Calculated properties

With PET-OMat-S (machine-learned potential), we obtain for TaTiSi [P-62m, #189] a single-crystal elastic constant C44 of 112.4 GPa, a Poisson's ratio (Voigt–Reuss–Hill average) of 0.266, a polycrystalline longitudinal elastic wave velocity v_l of 5.780 km s⁻¹, a shear sound speed (polycrystalline) of 3.264 km s⁻¹ and a Debye temperature from elastic constants of 430.6 K.